First-principles data

1. SrHgSi (P6₃/mmc), +1.6% uniaxial strain along [0001]: SOGGA (remark: doubtful: the k-mesh, or the interpolation on it, may be too coarse) uniaxial stress, positive in tension 0.740 GPa
2. ordered Mg₀.₆Zn₀.₄Te (I-4m2), +1.5% uniaxial strain along [001]: mBEEF uniaxial stress, positive in tension 0.542 GPa
3. antiperovskite Ti₃InN, +4.5% uniaxial strain along [001]: LDA uniaxial stress, positive in tension 4.164 GPa
4. Co₂PdPt₅ (I4/mmm), +2.4% uniaxial strain along [001], other dimensions held: MACE-MPA-0 (machine-learned potential) uniaxial stress, positive in tension 6.999 GPa
5. Au3Cu (Pm-3m), -3% uniaxial strain along [111]: r²SCAN uniaxial stress, positive in tension -2.980 GPa
6. VCo₃Al₂ (P4/mmm), +1.2% uniaxial strain along [001]: HSE (remark: doubtful) uniaxial stress, positive in tension 3.946 GPa
7. MgAs₂O₆ (P-31m), -2.4% uniaxial strain along [11-20], other dimensions held: r²SCAN uniaxial stress, positive in tension -9.769 GPa
8. ordered Sn₀.₅Si₀.₅O₂ (I-4), -3.6% uniaxial strain along [100]: HSE (remark: doubtful: the run may have ended in a false, metastable or unconverged electronic or spin state) uniaxial stress, positive in tension -1.576 GPa